DFT results

formula & space group & functional & enthalpy of formation [eV/atom] \\
\hline
orthorhombic CaMnOSe & Pca2_1, No. 29 & r2SCAN & -2.11 \\
monoclinic C16H12N6O2 & P2_1/c, No. 14 & r²SCAN+rVV10 & -0.01 \\
SrAu4In6 & I-42m & r2SCAN & -0.35 \\
triclinic VBrCl2 & P-1, No. 2 & r²SCAN+U+rVV10 & -1.31 \\
trigonal rubidium calcium uranium chloride (RbCaUCl6) & P-31c, No. 163 & r²SCAN+U & -2.42 \\
monoclinic potassium calcium bromide (K2Ca3Br8) & C2/m, No. 12 & r²SCAN+rVV10 & -2.20 \\
rhombohedral barium bismuth tin sulfide (BaBi2SnS6) & R3, No. 146 & r²SCAN+rVV10 & -0.80 \\
monoclinic rubidium cobalt neptunium selenide (RbCoNpSe3) & P2_1/m, No. 11 & r²SCAN+rVV10 & -1.27 \\
monoclinic silver bismuth oxide (AgBiO2) & P2_1/m, No. 11 & r²SCAN+rVV10 & -0.86 \\
rhombohedral Sr3Pt7Sn2 intermetallic & R-3m, No. 166 & r2SCAN & -0.80 \\
Ag3Ni2PtO6 & C2/m & r²SCAN+U & -0.77 \\
tetragonal yttrium gold antimonide (YAuSb2) & P4/nmm, No. 129 & r2SCAN & -0.71 \\
tetragonal Sc3RhPd2 intermetallic & P4/mmm, No. 123 & r2SCAN & -0.96 \\
monoclinic EuAsO2I & P2_1/m, No. 11 & r2SCAN & -1.87 \\
orthorhombic MnPd5Zn6 intermetallic & Immm, No. 71 & r2SCAN & -0.51 \\
monoclinic LaZn11Al intermetallic & C2/m, No. 12 & r2SCAN & -0.21 \\